## BiSbSeTe2 (C2/m, no. 12)
PBE+D3(BJ) results
average interlayer distance d: 9.836 Å